Calculated properties

| formula | method | remark | result |
|---|---|---|---|
| decomposition of surface-bound PF$_2$ to surface-bound PF and fluorine adatom on Ir(111) | rev-vdW-DF2 | - | stretched P-F bond length in the TS geometry (bond breaking) 2.11 Å; imaginary frequency of the transition state (magnitude, rigid slab) 246 cm^-1; net Bader charge of the adsorbate at the transition state -0.16 e; zero-point energy contribution to the forward activation barrier -0.04 eV |
| decomposition of surface-bound PF$_2$O to surface-bound PFO and fluorine adatom on Mo(110) | rev-vdW-DF2 | - | stretched P-F bond length in the TS geometry (bond breaking) 2.23 Å; imaginary frequency of the transition state (magnitude, rigid slab) 185 cm^-1; net Bader charge of the adsorbate at the transition state -1.22 e; zero-point energy contribution to the forward activation barrier -0.05 eV |
| F atom transfer from adsorbed PF$_3$ to the Al-terminated RuAl(100) surface, leaving PF$_2$* | rev-vdW-DF2 | the saddle has no imaginary mode on a rigid slab | stretched P-F bond length in the TS geometry (bond breaking) 2.37 Å; net Bader charge of the adsorbate at the transition state -1.83 e; zero-point energy contribution to the forward activation barrier 0.00 eV |